Computed values

We ran RPBE//rev-vdW-DF2 on C2H4_ads on nickel (111) (remark: the same calculation in rev-vdW-DF2 missed its lab check) and found that its surface binding energy of the adsorbate, Eb (negative if bound) is -0.24 eV and its formation energy relative to CH4(g) and H2(g) is 2.18 eV.
We ran r2SCAN+rVV10//rev-vdW-DF2 on Al(CH3CH(CH2)CH3)2Cl adsorbed on Al-terminated Al3Ta(110) (remark: the same calculation in rev-vdW-DF2 missed its lab check; a pose with a barely broken bond is lower; some starts fell apart, so it may be short-lived) and found that its surface binding energy of the adsorbate, Eb (negative if bound) is -1.89 eV and its formation energy taking Al(s), CH4(g), HCl(g) and H2(g) as the reference states is 2.73 eV.